Calculated properties

According to DFT (PBEsol), extra H atom at an interstitial site in an Ru(0001)/a-HfO₂/Ru(0001) sandwich (3.2 Å inside the electrode from interface 1, 10.5×10¹³ per cm²) (remark: one site in one model; not checked against measurements) has an E_f at the electrode's EF (H₂ molecule reference) of 0.01 eV.
At the DFT (r2SCAN) level, interstitial N in a stack of amorphous SiO₂ between Mo(110) electrodes with 1.8 more O per nm² (in the electrode's outer plane at interface 1, 8.9×10¹³ per cm²) (remark: one site in one model; includes a wider rearrangement of the stack; not checked against measurements) shows an E_f at the electrode's EF (N₂ molecule reference) of -1.73 eV.
According to DFT (PBEsol), O-vacancy defect in a sandwich of Pt(111), amorphous SiO₂ and Pt(111) (1.7 Å from the electrode's outer plane at interface 2, at a site bonded to 2 Pt + 1 Si, 9.9×10¹³ per cm²) (remark: one site in one model; includes a wider rearrangement of the stack; not checked against measurements) has an E_f at the electrode's EF (O₂ molecule reference) of 2.34 eV, an energy to transfer this site's O into an inner interstitial site of the electrode (negative if energetically favourable) of 3.35 eV and a segregation energy of this site's O to the nearer interface (negative = segregation favored) of 0.96 eV.
According to DFT (PBEsol), an N vacancy in a stack of monoclinic HfO2(001) between TaN(001) electrodes (in the electrode's outer plane at interface 1, at a site bonded to 5 Ta, 7.5×10¹³ per cm²) (remark: one site in one model; not checked against measurements) has an E_f at the electrode's EF (N₂ molecule reference) of 3.06 eV.
According to hybrid DFT (HSE06), a W(110)/monoclinic HfO₂(010)/W(110) heterostructure with 5.6 added O atoms per nm² and Si replacing one Hf atom (2.0 Å from the electrode's outer plane at interface 1, at a site bonded to 6 O, 9.4×10¹³ per cm²) (remark: one site in one model; includes another atom's leaving its site; includes a wider rearrangement of the stack; a hybrid's energy for a metal is a doubtful reference; not checked against measurements) has a formation energy at the electrode Fermi level, referenced to Si and hcp Hf of 2.97 eV.
According to DFT (r2SCAN), O interstitial in a stack of amorphous HfO₂ between two Ti₃AlC(001) electrodes (4.0 Å inside the electrode from interface 1, 7.2×10¹³ per cm²) (remark: one site in one model; not checked against measurements) has an E_f at the electrode's EF (O₂ molecule reference) of -4.36 eV.
At the LAK level, La substituting for Zr in a TiN(001)/monoclinic ZrO₂(010)/TiN(001) stack carrying 5.5 extra O atoms per nm² (10.8 Å from the electrode's outer plane at interface 1, in the monoclinic ZrO2, at a site bonded to 7 O, 9.2×10¹³ per cm²) (remark: one site in one model; not checked against measurements) shows a formation energy at the electrode Fermi level, referenced to dhcp La and hcp Zr of 1.85 eV.
According to LAK, interstitial N in a TiN(001)/m-HfO₂(010)/TiN(001) stack with an excess of 3.7 O per nm² (1.7 Å from the electrode's outer plane at interface 1, 9.4×10¹³ per cm²) (remark: one site in one model; not checked against measurements) has an E_f at the electrode's EF (N₂ molecule reference) of 1.45 eV.
At the LAK level, interstitial H in a stack of amorphous Al₂O₃ between Mo(110) electrodes with 6.2 more O per nm² (6.8 Å from the electrode's outer plane at interface 1, in the amorphous Al2O3, 8.9×10¹³ per cm²) (remark: one site in one model; a lone defect's would differ; only one void was searched; not checked against measurements) shows an E_f at the electrode's EF (H₂ molecule reference) of 0.40 eV.
At the hybrid DFT (HSE06) level, an O vacancy in a stack of monoclinic HfO2(010) between Mo(110) electrodes with 5.6 more O per nm² (7.3 Å from the electrode's outer plane at interface 2, in the monoclinic HfO2, at a site bonded to 3 Hf, 9.4×10¹³ per cm²) (remark: one site in one model; not checked against measurements) shows an E_f at the electrode's EF (O₂ molecule reference) of 6.55 eV, an energy to transfer this site's O into an inner interstitial site of the electrode (negative if energetically favourable) of 6.04 eV and a segregation energy of this site's O to the nearer interface (negative = segregation favored) of 2.79 eV.
According to DFT (r2SCAN), extra O atom at an interstitial site in an Pt(111)/a-HfO₂/Pt(111) sandwich (2.9 Å inside the electrode from interface 1, 9.9×10¹³ per cm²) (remark: one site in one model; not checked against measurements) has an E_f at the electrode's EF (O₂ molecule reference) of 1.02 eV.
According to DFT (r2SCAN), H_i in an m-HfO₂(001) stack with TaC(001) electrodes on both sides (3.8 Å inside the electrode from interface 2, 7.5×10¹³ per cm²) (remark: one site in one model; not checked against measurements) has an E_f at the electrode's EF (H₂ molecule reference) of 1.77 eV.
At the LAK level, interstitial O in a stack of orthorhombic Hf0.5Zr0.5O2 between TiN(111) electrodes (6.7 Å from the electrode's outer plane at interface 1, in the orthorhombic Hf0.5Zr0.5O2, 6.3×10¹³ per cm²) (remark: one site in one model; the defect moves or rebonds away from this site; includes a wider rearrangement of the stack; far spins add noise; only one void was searched; not checked against measurements) shows an E_f at the electrode's EF (O₂ molecule reference) of -5.40 eV.
According to hybrid DFT (HSE06), La at the position of one Al atom in amorphous Al₂O₃ between Ru(0001) electrodes (8.9 Å from the electrode's outer plane at interface 2, in the amorphous Al2O3, at a site bonded to 4 O, 10.5×10¹³ per cm²) (remark: one site in one model; the defect moves or rebonds away from this site; includes a wider rearrangement of the stack; run without spin; a hybrid's energy for a metal is a doubtful reference; not checked against measurements) has a formation energy at the electrode's Fermi level (against double hcp La and fcc Al) of -1.30 eV.
According to DFT (PBEsol), substitutional Ti_Al in the TiN(001)-electrode/a-Al₂O₃/TiN(001)-electrode stack (2.0 Å from the electrode's outer plane at interface 1, at a site bonded to 4 O, 8.6×10¹³ per cm²) (remark: one site in one model; the defect moves or rebonds away from this site; includes a wider rearrangement of the stack; not checked against measurements) has a formation energy at the electrode's Fermi level (against hcp Ti and fcc Al) of 0.06 eV.
According to DFT (PBEsol), H_O in the TaN(001)/a-SiO₂/TaN(001) stack with 4.0 excess O per nm² (2.6 Å from the electrode's outer plane at interface 1, at a site bonded to 1 Si + 1 Ta, 8.0×10¹³ per cm²) (remark: one site in one model; not checked against measurements) has a defect formation energy at the electrode Fermi level, referenced to H₂ and O₂ molecules of 4.52 eV.
According to hybrid DFT (HSE06), interstitial F in a stack of amorphous SiO2 between W(110) electrodes with 1.8 more O per nm² (1.6 Å from the electrode's outer plane at interface 1, 8.8×10¹³ per cm²) (remark: one site in one model; not checked against measurements) has an E_f at the electrode's EF (F₂ molecule reference) of -3.76 eV.
At the DFT (r2SCAN) level, interstitial O in a stack of orthorhombic Hf0.5Zr0.5O2 between W(001) electrodes with 6.0 more O per nm² (3.0 Å inside the electrode from interface 1, 7.5×10¹³ per cm²) (remark: one site in one model; includes a wider rearrangement of the stack; not checked against measurements) shows an E_f at the electrode's EF (O₂ molecule reference) of -0.10 eV.
According to DFT (PBEsol), interstitial oxygen in a stack of amorphous Al₂O₃ sandwiched between TaN(001) electrodes with 4.8 more O atoms per nm² (3.3 Å inside the electrode from interface 1, 8.0×10¹³ per cm²) (remark: one site in one model; not checked against measurements) has an E_f at the electrode's EF (O₂ molecule reference) of -0.24 eV.